First-principles data

BeOsSi [I4mm], (110) surface, 10.5 Å film
functional: HSE03
remark: doubtful: it includes the strain energy of another functional's geometry
surface energy: 2.52 J/m^2

MgZn4O5 [Immm], (010) surface, 6.4 Å film
functional: r2SCAN
surface energy: 0.90 J/m^2

Ag2TeS3 [Cc], (010) surface, 11.4 Å film
functional: HISS+SOC
remark: doubtful: it includes the strain energy of another functional's geometry
surface energy: 0.25 J/m^2

TlCNS (010) [Pbcm, orthorhombic], 6.7 Å slab
functional: r2SCAN
surface energy: 0.16 J/m^2

BaIrGeO6 (11-20) [P312, trigonal], 10.2 Å slab
functional: LDA
remark: not the ground state; doubtful: it includes the strain energy of another functional's geometry
surface energy: 0.95 J/m^2

ordered In0.25Al0.75As0.75Sb0.25 (11-20) [R3m, rhombohedral], 10.4 Å slab
functional: SCAN+rVV10
remark: doubtful: it includes the strain energy of another functional's geometry
surface energy: 0.75 J/m^2

Nb3Se4 (0001) [P63/m, hexagonal], 5.1 Å slab
functional: vdW-DF-C09
remark: doubtful: it includes the strain energy of another functional's geometry
surface energy: 1.23 J/m^2

BeCdHgS3 (11-20) [P3m1, trigonal], 5.8 Å slab
functional: PBEsol
surface energy: 0.28 J/m^2

Pt3NiAl5 [P3m1], (11-20) surface, 4.1 Å film
functional: r2SCAN
surface energy: 1.47 J/m^2

LaAu2ZnGa [I-4m2], (100) surface, 8.6 Å film
functional: OFR2
remark: doubtful: it includes the strain energy of another functional's geometry
surface energy: 1.10 J/m^2

Mn4Co3Ni (100) [I4/mmm, tetragonal], 10.0 Å slab
functional: HSE06
remark: doubtful: it includes the strain energy of another functional's geometry
surface energy: 1.34 J/m^2

Ta2Mo3 (0001) [R-3m, rhombohedral], 9.3 Å slab
functional: r2SCAN+SOC
surface energy: 3.66 J/m^2